{"formula": "K₄NO₄(NO₃)", "sg": "Cm", "xc": "HSE06", "calculated minimum vertical gap between the valence and conduction bands [eV]": 2.62}